formula & symmetry & system & theory & remark & result \\
\hline
Mn3Fe3Ga2 & C2/m & +2.4% biaxial strain in the (010) plane, other dimensions held & PBEsol & - & ⟨dNN⟩ 2.524 Å; minimum first-shell distance around Fe 2.525 Å; first-shell Fe bond distance (max.) 2.659 Å \\
MoS2 & - & isolated sheet, isotropic in-plane strain of +2.4% & PBEsol & - & ⟨dNN⟩ 2.408 Å; distance between the outermost atomic planes 3.067 Å; minimum first-shell distance around S 2.408 Å; first-shell S bond distance (max.) 2.408 Å \\
VN & P-6m2 & in the unit cell of TaN & PBE & - & ⟨dNN⟩ 2.236 Å; ⟨dNN⟩ (V site, 6-fold coordination) 2.236 Å \\
PtCuAl5 & Cm & in the unit cell of NiCuAl5 & r2SCAN & - & ⟨dNN⟩ 2.545 Å; ⟨dNN⟩ (Pt site, 11-fold coordination) 2.646 Å \\
cubic MoO3 & - & in the unit cell of ReO3 & PBE & - & ⟨dNN⟩ 1.885 Å; ⟨dNN⟩ (Mo site, 6-fold coordination) 1.885 Å \\
B2Nb2SO7 & Cm & under biaxial strain of -3% in the (010) plane, other dimensions fixed & PBEsol & - & ⟨dNN⟩ 1.577 Å; minimum first-shell distance around S 1.841 Å; first-shell S bond distance (max.) 1.841 Å \\
InF3 & P-3m1 & in the unit cell of LuF3 & PBEsol & doubtful & ⟨dNN⟩ 2.177 Å; ⟨dNN⟩ (In site, 8-fold coordination) 2.214 Å \\
TiTaCAl & R3m & +3% uniaxial strain along [11-20], other dimensions held & PBE & - & ⟨dNN⟩ 2.325 Å; minimum first-shell distance around C 2.108 Å; first-shell C bond distance (max.) 2.203 Å \\
In6P3As2Sb & P-4m2 & -3.6% uniaxial strain along [110], other dimensions held & PBEsol & - & ⟨dNN⟩ 2.567 Å; minimum first-shell distance around In 2.541 Å; first-shell In bond distance (max.) 2.735 Å \\
Au3Cu3Sn2 & Amm2 & [010]–[100] shear strain: +1.5% & PBEsol & - & ⟨dNN⟩ 2.659 Å; minimum first-shell distance around Sn 2.719 Å; first-shell Sn bond distance (max.) 3.087 Å \\
TaMoW2 & F-43m & in the unit cell of TaNbW2 & PBEsol & - & ⟨dNN⟩ 2.776 Å; ⟨dNN⟩ (Mo site, 8-fold coordination) 2.776 Å \\
NiPS3 & C2/m & +5.4% shear strain between [010] and [001] & rev-vdW-DF2 & - & ⟨dNN⟩ 2.123 Å; minimum first-shell distance around S 2.048 Å; first-shell S bond distance (max.) 2.053 Å \\
Zr2GeO6 & Immm & in the unit cell of Zr2NbO6 & PBEsol & - & ⟨dNN⟩ 2.136 Å; ⟨dNN⟩ (Ge site, 8-fold coordination) 2.126 Å \\
ordered Sn0.5Si0.5SSe & - & isolated sheet, in the unit cell of SnGeS2Se2 & PBE & - & ⟨dNN⟩ 2.468 Å; distance between the outermost atomic planes 2.916 Å; ⟨dNN⟩ (Si site, 6-fold coordination) 2.470 Å \\
GeSi2N4 & P21/m & [001] axis strained by +1%, remaining dimensions unchanged & PBE & - & ⟨dNN⟩ 1.763 Å; minimum first-shell distance around N 1.745 Å; first-shell N bond distance (max.) 1.870 Å \\
33R-SiC & R3m & -3% uniaxial strain along [1-100], other dimensions held & LDA & - & ⟨dNN⟩ 1.846 Å; minimum first-shell distance around Si 1.846 Å; first-shell Si bond distance (max.) 1.878 Å \\